First-principles data

Within DFT-PBE, Hf2Zr2WC5 in R-3m is found to have a density of states N(E) averaged over approximately EF ± 0.4 eV of 0.227 states/eV per atom.
Within DFT-PBE, a neutral missing Ti atom in monoclinic PtTiZr2Si4 in Pm, #6 (periodic cell with 32 atoms) (remark: doubtful: the average over energy may be far from the value at the Fermi level itself, and can even change the other way) is found to have a density of states N(E) averaged over approximately EF ± 0.4 eV of 0.534 states/eV per atom.
An Al-on-Ge substitution in trigonal GeSi3C3Sn in P3m1, #156 (1 of 4 replaced) was studied in DFT (LDA), where its density of states N(E) averaged over approximately EF ± 0.4 eV equals 0.150 states/eV per atom.
Within DFT-r2SCAN, a Mg-on-Ti substitution in tetragonal TiSb2 in I4/mcm, #140 (1 of 8 replaced) is found to have a density of states N(E) averaged over approximately EF ± 0.4 eV of 0.433 states/eV per atom.
tetragonal Ti2HfN3 in I4/mmm, #139 was studied in DFT (LDA), where its density of states N(E) averaged over approximately EF ± 0.4 eV equals 0.369 states/eV per atom.
orthorhombic Mo2WTa3 in Amm2, #38 was studied in DFT-r2SCAN, where its density of states N(E) averaged over approximately EF ± 0.4 eV equals 0.683 states/eV per atom.
An O-on-N substitution in B1 HfN (1 of 16 replaced) was studied in DFT-r2SCAN, where its density of states N(E) averaged over approximately EF ± 0.4 eV equals 0.284 states/eV per atom.
Within DFT-PBEsol, covellite CuS is found to have a density of states N(E) averaged over approximately EF ± 0.4 eV of 0.318 states/eV per atom.